| Crystal | Symmetry | System | Functional | Remark | Result |
|---|---|---|---|---|---|
| 4H-silicon carbide | - | beryllium dopant on a carbon site, k-type C site, M = 2 μB (q = +2), M = 3 μB (q = +1), metastable structure at q = +2 | DD-r²SCAN | it has rearranged away from the named sites; one charge is never the lowest (negative U); one vibration describes it poorly; such values missed their lab check | Huang–Rhys factor in charge state +2, starting from the geometry of charge state +1 19; ħΩ (charge +2, +2/+1 configuration coordinate) 51 meV; Huang–Rhys factor in charge state +1, starting from the geometry of charge state +2 15; ħΩ (charge +1, +2/+1 configuration coordinate) 76 meV; FWHM at 0 K of the luminescence from electron capture by a centre of charge +2 0.29 eV |
| Si monolayer on Ge(001)-(2×1), bare except at the reaction site | - | reaction H* + H* → H2(g) (recombinative desorption) at the two atoms of one dimer (Si-H and Si-H), 2.56 nm² surface cell | r²SCAN+rVV10 | this method missed its lab check on barriers | ΔE‡ 2.48 eV; energy barrier of the reverse surface reaction, from adsorbed products 0.41 eV |
| iridium (Ir) | Fm-3m, cubic | vacancy-mediated lanthanum diffusion, substitutional on the Ir site, paired with V_Ir | DFT-r2SCAN | - | net Bader charge of the La atom in the transition state 1.33 e; μ(La) at the transition state 0.0 μB; relaxation volume ΔV<sub>rel</sub> at the transition state 10.2 Å^3; nearest lanthanum-iridium distance at the transition state 2.68 Å |
| reaction Ru(EtCp)2* → Ru(EtCp)* + (EtCp)* on Ru(0001) precovered with 1.3 (EtCp) per nm² | - | surface cell area 1.59 nm² | rev-vdW-DF2 | this method missed its lab check on clean surfaces' barriers; the clean surface's value is doubtful; DFT didn't follow the whole path | coverage-induced shift of the transition-state energy from its clean-surface value, both relative to the gas phase 0.13 eV |